First-principles data

Crystal & System & Method & Remark & Minimum H(molecule)–La(surface) distance [Å] & Ru height of the precursor above the pristine layer's top heavy atom [Å] & net charge of the adsorbed molecule by Bader charge analysis [e] \\
\hline
hydroxylated h-La2O3(0001) with 10.0 OH nm⁻² & bis(ethylcyclopentadienyl)ruthenium adsorbed on a full inhibitor layer of aniline (bound by aniline + OH* → C6H6N* + H2O; 3.3 per nm²), less one molecule per cell,, in-plane cell area 1.20 nm² & r2SCAN+rVV10 & the slab has a lower form; the surface has many forms, and lower ones may exist & 3.35 & 0.3 & -0.01 \\